compound	case	functional	remark	result
amorphous In-Ga-Zn oxide (In:Ga:Zn = 2:1:3)	O atom (bonded to 1 In, 1 Ga and 2 Zn; 3.38 Å from the defect) at interstitial H (charge +1; as a hydroxyl; nearest metals In at 2.4 Å, Zn at 2.4 Å, Zn at 2.5 Å, Zn at 2.6 Å and Zn at 2.7 Å)	LAK on r2SCAN geometries	such values missed their lab check; a learned potential made the glass	electric quadrupole coupling constant C_Q of the O-17 nucleus -2.12 MHz
amorphous multicomponent oxide with In, Ga and Zn cations in a mole ratio of 5:1:3	O atom (bonded to 2 In and 1 Zn at 2.07 to 2.15 Å), non-defective cell, melt-quench realization 5	LAK on r2SCAN geometries	such values missed their lab check; a learned potential made the glass	electric quadrupole coupling constant C_Q of the O-17 nucleus 3.11 MHz
amorphous multicomponent oxide with In, Ga and Zn cations in a mole ratio of 3:2:1	O atom (bonded to 1 In and 2 Ga at 1.81 to 2.34 Å), non-defective cell, melt-quench realization 8	r2SCAN with semicore states	such values missed their lab check; a learned potential made the glass	electric quadrupole coupling constant C_Q of the O-17 nucleus 5.30 MHz
melt-quenched amorphous InGaZnO4 (quench rate 3 K/ps)	O atom (bonded to 3 In and 1 Zn; 3.89 Å from the defect) at an O vacancy with one H 2.2 Å away (charge -1; as H on metal; the missing O was bonded to 2 Ga and 1 Zn; the metals nearest to the vacant site are Ga at 1.6 Å, Ga at 1.6 Å, Zn at 2.1 Å, Ga at 3.2 Å and Zn at 3.4 Å)	LAK on r2SCAN geometries	such values missed their lab check; a learned potential made the glass; metals trap two of the electrons, and in HSE06 such forms are almost never as stable as charge +1	electric quadrupole coupling constant C_Q of the O-17 nucleus 2.24 MHz
a-Ga-Zn-O (cation ratio Ga:Zn = 1:2)	O atom (bonded to 1 Ga and 3 Zn; 3.28 Å from the defect) at an O vacancy (charge +2; the missing O was bonded to 4 Zn; nearest metals Zn at 2.2 Å, Zn at 2.6 Å, Zn at 2.8 Å, Ga at 3.1 Å and Zn at 3.3 Å)	r2SCAN	such values missed their lab check; a learned potential made the glass; includes a lasting rearrangement of the glass; the sign means little, as η is near 1	electric quadrupole coupling constant C_Q of the O-17 nucleus -2.45 MHz; asymmetry parameter of the nuclear quadrupole interaction 0.96
amorphous-phase In2O3	O atom (bonded to 3 In; 2.67 Å from the defect) at an O vacancy (charge 0; the missing O was bonded to 4 In; nearest metals In at 1.7 Å, In at 2.2 Å, In at 2.3 Å, In at 2.6 Å and In at 3.8 Å)	HSE06 on r2SCAN geometries	such values missed their lab check; a learned potential made the glass; it may ionize in a larger cell; includes a lasting rearrangement of the glass	electric quadrupole coupling constant C_Q of the O-17 nucleus -3.05 MHz
amorphous multicomponent oxide with In, Ga and Zn cations in a mole ratio of 10:1:1	O atom (bonded to 3 In at 2.06 to 2.12 Å) (the lower in coupling of 2 such), non-defective cell, melt-quench realization 6	r2SCAN with semicore states	such values missed their lab check; a learned potential made the glass	electric quadrupole coupling constant C_Q of the O-17 nucleus 4.38 MHz
amorphous multicomponent oxide with In, Ga and Zn cations in a mole ratio of 1:1:4	O atom (bonded to 4 Zn; 2.72 Å from the defect) at interstitial H (charge -1; as a hydroxyl; nearest metals Zn at 2.5 Å, Zn at 2.5 Å, In at 2.7 Å, Zn at 2.7 Å and Zn at 2.8 Å)	LAK on r2SCAN geometries	such values missed their lab check; a learned potential made the glass; metals trap two of the electrons, and in HSE06 such forms are almost never as stable as charge +1; includes a lasting rearrangement of the glass	electric quadrupole coupling constant C_Q of the O-17 nucleus -2.06 MHz
a-In-Ga-O (cation ratio In:Ga = 3:1)	O atom (bonded to 3 In and 1 Ga at 1.95 to 2.35 Å), non-defective cell, melt-quench realization 8	r2SCAN with semicore states	such values missed their lab check; a learned potential made the glass	electric quadrupole coupling constant C_Q of the O-17 nucleus -1.57 MHz
amorphous In-Ga-Zn oxide (In:Ga:Zn = 3:1:1)	O atom (bonded to 1 In, 1 Ga and 1 Zn at 1.82 to 2.09 Å) (the lower in coupling of 2 such), defect-free, quenched sample 8	r2SCAN with semicore states	such values missed their lab check; a learned potential made the glass	electric quadrupole coupling constant C_Q of the O-17 nucleus -3.70 MHz
amorphous multicomponent oxide with In, Ga and Zn cations in a mole ratio of 1:3:2	O atom (bonded to 2 In and 1 Ga; 3.19 Å from the defect) at an O vacancy with one H 2.1 Å away (charge -1; as H on metal; the missing O was bonded to 1 In, 1 Ga and 1 Zn; the metals nearest to the vacant site are Zn at 1.5 Å, Ga at 1.6 Å, In at 2.4 Å, Ga at 3.1 Å and Zn at 3.3 Å)	HSE06 on r2SCAN geometries	such values missed their lab check; a learned potential made the glass; the structure isn't a minimum in HSE06; metals trap two of the electrons, and in HSE06 such forms are almost never as stable as charge +1	electric quadrupole coupling constant C_Q of the O-17 nucleus 5.24 MHz
amorphous multicomponent oxide with In, Ga and Zn cations in a mole ratio of 2:3:1	O atom (bonded to 3 Ga; 2.55 Å from the defect) at interstitial H (charge -1; as a hydroxyl; nearest metals Ga at 2.4 Å, Zn at 2.6 Å, In at 2.8 Å, Ga at 3.0 Å and Ga at 3.1 Å)	HSE06 on r2SCAN geometries	such values missed their lab check; a learned potential made the glass; metals trap two of the electrons, and in HSE06 such forms are almost never as stable as charge +1; includes a lasting rearrangement of the glass; the sign means little, as η is near 1	electric quadrupole coupling constant C_Q of the O-17 nucleus 5.75 MHz
a-In-Ga-O (cation ratio In:Ga = 2:1)	O atom (bonded to 3 In and 1 Ga at 2.03 to 2.18 Å), non-defective cell, melt-quench realization 5	r2SCAN with semicore states	such values missed their lab check; a learned potential made the glass	electric quadrupole coupling constant C_Q of the O-17 nucleus -2.00 MHz
amorphous In-Ga oxide (In:Ga = 1:2)	O atom (bonded to 2 In and 2 Ga; to 1 In and 2 Ga without the defect; 2.43 Å from the defect) at an O vacancy holding one H (charge +1; as H on metal; the missing O was bonded to 3 Ga; nearest metals Ga at 1.7 Å, Ga at 1.9 Å, Ga at 2.2 Å, In at 3.2 Å and Ga at 3.7 Å)	LAK on r2SCAN geometries	such values missed their lab check; a learned potential made the glass; includes a lasting rearrangement of the glass	electric quadrupole coupling constant C_Q of the O-17 nucleus -2.46 MHz
a-In-Zn-O (cation ratio In:Zn = 5:1)	O atom (bonded to 3 In; to 4 In without the defect; 1.81 Å from the defect) at an O vacancy (charge +2; the missing O was bonded to 3 In; nearest metals In at 1.9 Å, In at 2.0 Å, In at 2.2 Å, In at 3.7 Å and In at 3.9 Å)	LAK on r2SCAN geometries	such values missed their lab check; a learned potential made the glass	electric quadrupole coupling constant C_Q of the O-17 nucleus 5.06 MHz
amorphous In-Ga oxide (In:Ga = 1:5)	O atom (bonded to 3 Ga at 1.85 to 1.98 Å), defect-free, quenched sample 7	r2SCAN with semicore states	such values missed their lab check; a learned potential made the glass	electric quadrupole coupling constant C_Q of the O-17 nucleus 5.35 MHz
a-In-Zn-O (cation ratio In:Zn = 1:1)	O atom (bonded to 1 In and 2 Zn; to 2 In and 2 Zn without the defect; 2.90 Å from the defect) at an O vacancy (charge 0; the missing O was bonded to 1 In and 2 Zn; nearest metals In at 1.2 Å, Zn at 1.8 Å, Zn at 1.8 Å, In at 3.4 Å and Zn at 3.5 Å)	r2SCAN	such values missed their lab check; a learned potential made the glass	electric quadrupole coupling constant C_Q of the O-17 nucleus 3.59 MHz; asymmetry parameter of the nuclear quadrupole interaction 0.45
amorphous Ga-Zn oxide (Ga:Zn = 5:1)	O atom (bonded to 2 Ga and 1 Zn; 3.58 Å from the defect) at an O vacancy (charge 0; the missing O was bonded to 3 Ga; nearest metals Ga at 1.5 Å, Ga at 1.7 Å, Ga at 2.4 Å, Ga at 3.1 Å and Ga at 3.4 Å)	HSE06 on r2SCAN geometries	such values missed their lab check; a learned potential made the glass	electric quadrupole coupling constant C_Q of the O-17 nucleus 5.40 MHz
amorphous In-Ga-Zn oxide (In:Ga:Zn = 1:2:1)	O atom (bonded to 2 Ga and 1 Zn; to 2 Ga and 2 Zn without the defect; 2.98 Å from the defect) at interstitial H (charge -1; as H on metal; nearest metals Zn at 1.6 Å, Zn at 1.8 Å, Zn at 2.9 Å, In at 3.3 Å and Ga at 3.5 Å)	HSE06 on r2SCAN geometries	such values missed their lab check; a learned potential made the glass; usually not the lowest form at this charge; includes a lasting rearrangement of the glass	electric quadrupole coupling constant C_Q of the O-17 nucleus 5.14 MHz
a-In-Zn-O (cation ratio In:Zn = 1:5)	O atom (bonded to 5 Zn; to 4 Zn without the defect; 3.49 Å from the defect) at an O vacancy (charge +2; the missing O was bonded to 4 Zn; nearest metals Zn at 2.0 Å, Zn at 2.1 Å, Zn at 2.3 Å, Zn at 2.5 Å and Zn at 3.3 Å)	r2SCAN	such values missed their lab check; a learned potential made the glass; includes a lasting rearrangement of the glass	electric quadrupole coupling constant C_Q of the O-17 nucleus -2.84 MHz; asymmetry parameter of the nuclear quadrupole interaction 0.87
a-Ga-Zn-O (cation ratio Ga:Zn = 2:1)	O atom (bonded to 2 Ga and 1 Zn; 2.81 Å from the defect) at an O vacancy holding one H (charge -1; as H on metal; the missing O was bonded to 2 Ga and 1 Zn; nearest metals Ga at 1.8 Å, Ga at 1.9 Å, Ga at 3.1 Å, Ga at 3.1 Å and Zn at 3.3 Å)	HSE06 on r2SCAN geometries	such values missed their lab check; a learned potential made the glass; metals trap two of the electrons	electric quadrupole coupling constant C_Q of the O-17 nucleus 4.57 MHz
a-Ga-Zn-O (cation ratio Ga:Zn = 1:1)	O atom (bonded to 4 Zn; 2.82 Å from the defect) at an O vacancy holding one H (charge -1; as H on metal; the missing O was bonded to 2 Ga and 2 Zn; nearest metals Ga at 1.7 Å, Zn at 2.1 Å, Ga at 2.3 Å, Zn at 2.4 Å and Zn at 2.8 Å)	r2SCAN	such values missed their lab check; a learned potential made the glass; it may ionize in a larger cell; metals trap two of the electrons	electric quadrupole coupling constant C_Q of the O-17 nucleus -0.84 MHz; asymmetry parameter of the nuclear quadrupole interaction 0.31
amorphous multicomponent oxide with In, Ga and Zn cations in a mole ratio of 1:4:1	O atom (bonded to 2 In and 1 Ga; to 2 In, 1 Ga and 1 Zn without the defect; 2.20 Å from the defect) at interstitial H (charge -1; as a hydroxyl; nearest metals Zn at 2.3 Å, Ga at 2.3 Å, In at 2.5 Å, Ga at 2.8 Å and Ga at 3.0 Å)	r2SCAN	such values missed their lab check; a learned potential made the glass; metals trap two of the electrons, and in HSE06 such forms are almost never as stable as charge +1	electric quadrupole coupling constant C_Q of the O-17 nucleus 4.81 MHz; asymmetry parameter of the nuclear quadrupole interaction 0.10
amorphous multicomponent oxide with In, Ga and Zn cations in a mole ratio of 1:3:6	O atom (bonded to 4 Zn at 1.95 to 2.11 Å), non-defective cell, melt-quench realization 6	LAK on r2SCAN geometries	such values missed their lab check; a learned potential made the glass	electric quadrupole coupling constant C_Q of the O-17 nucleus 3.33 MHz